Formula  Space group  System  Method  Computed E_g [eV]
MgCdInGa3O8  R3m  -  WC  1.90
MgSnSTe  P4/mmm  P = 2 GPa  TPSS  0.00
Ca4BiAs  I4mm  P = 1 GPa  DFT-PBEsol  0.00
Ge2SSe  -  atomically thin sheet, in-plane ε_xx = ε_yy = +2%  DFT-PBE  1.59
TaTi3Si4  Pmmm  +3% uniaxial strain parallel to [100]  DFT-r2SCAN  0.00
AuYS2  P3m1  -  DFT-HSE06  0.84
W3S4Se2  -  sheet  PW91  1.88
BaAl2ZrO6  P4/mmm  -  LDA (VWN)  1.69